Simulation summary

CH₂C(O)CHO(ads) on Cu(111) by rev-vdW-DF2 => shortest bond from adsorbate O to surface Cu 2.07 Å, longest C-H bond length within the adsorbate 1.11 Å, longest C-C bond length within the adsorbate 1.47 Å, longest C-O bond length within the adsorbate 1.34 Å
CF₃COOH on an initially clean (111) surface of Cu₂O, undissociated, 0.81 molecules/nm² by r2SCAN+rVV10 (remark: at best metastable, as a reacted form is lower in r2SCAN+rVV10) => shortest bond from adsorbate O to surface Cu 1.91 Å, largest change in C-O bond length on adsorption 0.026 Å, largest change in C-C bond length on adsorption -0.008 Å, largest change in C-F bond length on adsorption -0.005 Å